Computed values

According to DFT (PBEsol), Rb2AgCoCl6 in P-3m1 has a bulk elastic modulus of 12 GPa. At the PET-OMat-S (machine-learned potential) level, Ti₂Ag₃ in P4/nmm, #129 shows a bulk elastic modulus of 110 GPa. According to EAM (force field), PdFe₆ in C2/m, #12 has a bulk elastic modulus of 175 GPa. At the MACE-MPA-0 (machine-learned potential) level, Ti4PdPtNi2Si4 in Pm shows a bulk elastic modulus of 151 GPa. According to DFT (PBEsol), chalcopyrite AgAlSe2 in I-42d has a bulk elastic modulus of 62 GPa. At the PET-OMat-S (machine-learned potential) level, MoGa₁₂ in Im-3, #204 shows a bulk elastic modulus of 9 GPa. At the HISS level, ZrTa₂SiC₄ in P3m1, #156 shows a bulk elastic modulus of 199 GPa. According to PET-OMat-S (machine-learned potential), CaAu₄In₂Sn in R-3m, #166 has a bulk elastic modulus of 59 GPa. At the DFT (r2SCAN) level, Mg6O5Se in C2/m shows a bulk elastic modulus of 129 GPa. According to PET-OMat-S (machine-learned potential), Fe₂V₂O₇ in C2/c, #15 has a bulk elastic modulus of 75 GPa. According to DFT (PBEsol), Pt₅Co₂Sn in I4/mmm, #139 (in the Ni₅Co₂Sn lattice) has a bulk elastic modulus of 696 GPa. According to DFT (PBEsol), Fe₂IrCo₂NiGa₂ in P-4m2, #115 has a bulk elastic modulus of 215 GPa. At the DFT (r2SCAN) level, Y3CuO6 in P-1 shows a bulk elastic modulus of 151 GPa. At the PET-MAD-S 1.6 (machine-learned potential) level, Pb₅SSe₄ in C2/m, #12 shows a bulk elastic modulus of 49 GPa. According to DFT (PBEsol), CsRbLiSb in P2₁/m, #11 has a bulk elastic modulus of 13 GPa. According to r2SCAN+D3(BJ), C₂₆H₈Cl₂F₁₄N₂O₄ in P-1, #2 has a bulk elastic modulus of 10 GPa.